DFT results

## CuGe2P3 in Cmc2_1, no. 36
HSE06+D3 results
formation energy: -0.10 eV atom⁻¹